crystal, symmetry, case, functional, remark, result
AcAgOTe, "P4/nmm, No. 129", -, DFT-r2SCAN, -, hole mass (harmonic mean over directions) 0.400 m_e
ordered AlSb0.6As0.4, "Cm, No. 8", -, BEEF-vdW, -, hole mass (harmonic mean over directions) 0.193 m_e
BaCuP, "I41md, No. 109", -, DFT-r2SCAN, -, hole mass (harmonic mean over directions) 0.465 m_e
LiAs3O8, "C2/m, No. 12", -, r2SCAN+rVV10, doubtful, hole mass (harmonic mean over directions) 2.021 m_e
ordered NaMgSb0.5As0.5, "P4mm, No. 99", "m/n superlattice, m = 1, n = 1", DFT-r2SCAN, -, hole mass (harmonic mean over directions) 0.466 m_e
Ti4Pt4PbSi3, "I-42m, No. 121", -, DFT-PBEsol, -, hole mass (harmonic mean over directions) 0.716 m_e; shear modulus (Hill average) 67.33 GPa; Young's modulus (Hill average) 178.0 GPa; elastic constant C11 229.7 GPa; elastic constant C12 133.1 GPa
RbAlBr3Cl3, "P1, No. 1", -, DFT-PBEsol, doubtful, hole mass (harmonic mean over directions) 5.840 m_e
ordered In0.2Ga0.8Sb, "Imm2, No. 44", -, r2SCAN+D3(BJ), doubtful: the gap is so narrow that the bands may be inverted, hole mass (harmonic mean over directions) 0.044 m_e
Li7O2Cl3, "I4/mmm, No. 139", -, DFT-r2SCAN, doubtful, hole mass (harmonic mean over directions) 1.660 m_e
K2MgI4, I4/mmm, -, DFT-r2SCAN, doubtful: two programs disagree under PBEsol, hole mass (harmonic mean over directions) 1.266 m_e
Ti2Si3C5, "P3m1, No. 156", -, OFR2, -, hole mass (harmonic mean over directions) 0.538 m_e
ordered GeS0.4Se0.4Te0.2, "R3m, No. 160", -, DFT-PBEsol, doubtful: it relaxed to a cell whose proportions differ from the given one's by over 8%, hole mass (harmonic mean over directions) 0.289 m_e
Sn2PbSiO8, C2/m, -, r2SCAN+rVV10, -, hole mass (harmonic mean over directions) 1.601 m_e
MgCuP, "P63mc, No. 186", -, DFT (LDA), -, hole mass (harmonic mean over directions) 0.237 m_e; energy relative to the F-43m structure -49.56 meV/atom
LaScCN2O2, "P3m1, No. 156", -, WC, doubtful, hole mass (harmonic mean over directions) 1.366 m_e
Al2Ga2TiO8, "C2/m, No. 12", -, r2SCAN+rVV10, doubtful, hole mass (harmonic mean over directions) 3.483 m_e
CsNa2SbO4, "I-42m, No. 121", -, DFT (LDA), doubtful, hole mass (harmonic mean over directions) 1.438 m_e
LaZnAsO, "R-3m, No. 166", -, DFT-r2SCAN, -, hole mass (harmonic mean over directions) 0.362 m_e
VRhGe, F-43m, -, DFT-PBEsol, -, hole mass (harmonic mean over directions) 0.451 m_e; shear modulus (Hill average) 62.39 GPa; Young's modulus (Hill average) 168.6 GPa; elastic constant C11 247.9 GPa; elastic constant C12 158.4 GPa
Cd3In3P3SeS2, "Cm, No. 8", -, HISS, -, hole mass (harmonic mean over directions) 0.242 m_e; shear modulus (Hill average) 28.86 GPa; Young's modulus (Hill average) 75.87 GPa; highest zone-centre vibration of the computed cell 364.6 cm⁻¹; energy of mixing from CdInPS and CdInPSe in the R3m structure 0.066 meV/atom; Poisson's ratio (Hill average) 0.315
Al5N3O3, Pmm2, -, DFT-r2SCAN, doubtful, hole mass (harmonic mean over directions) 2.493 m_e
KRhO2, "P-3m1, No. 164", -, r2SCAN+D3(BJ)-ATM, -, hole mass (harmonic mean over directions) 3.436 m_e
ordered Mg0.5Cd0.25Zn0.25Te, "P-4m2, No. 115", -, DFT-PBEsol, -, hole mass (harmonic mean over directions) 0.293 m_e; shear modulus (Hill average) 14.34 GPa; Young's modulus (Hill average) 38.51 GPa; elastic constant C11 64.61 GPa; elastic constant C12 22.71 GPa
ordered Na0.5Li0.5InO2, "I-4, No. 82", -, SCAN+rVV10, -, hole mass (harmonic mean over directions) 1.093 m_e
ordered AuAlSe1.5Te0.5, "C2, No. 5", -, rMGGAC, doubtful, hole mass (harmonic mean over directions) 0.790 m_e
Na2TlNbO4, "I-42m, No. 121", -, DFT-r2SCAN, -, hole mass (harmonic mean over directions) 2.128 m_e
BeCu2Br3Cl, "Cm, No. 8", -, DFT-r2SCAN, -, hole mass (harmonic mean over directions) 1.561 m_e; highest zone-centre vibration of the computed cell 515.1 cm⁻¹; energy of mixing from BeCu2Cl4 and BeCu2Br4 in the I-42m structure 2.621 meV/atom
InScMo2O8, "P-3m1, No. 164", -, DFT (LDA), -, hole mass (harmonic mean over directions) 1.375 m_e
KMgTlF4, I4mm, -, optB88-vdW, -, hole mass (harmonic mean over directions) 1.145 m_e
CsScTe2, "R3m, No. 160", -, DFT-PBEsol, -, hole mass (harmonic mean over directions) 0.330 m_e; shear modulus (Hill average) 18.10 GPa; Young's modulus (Hill average) 45.64 GPa; elastic constant C11 50.83 GPa; elastic constant C12 19.72 GPa
La2Br4ICl, Amm2, -, DFT-r2SCAN, doubtful, hole mass (harmonic mean over directions) 1.435 m_e
Fr2AgBiBr5Cl, I4mm, -, DFT-r2SCAN, doubtful, hole mass (harmonic mean over directions) 0.404 m_e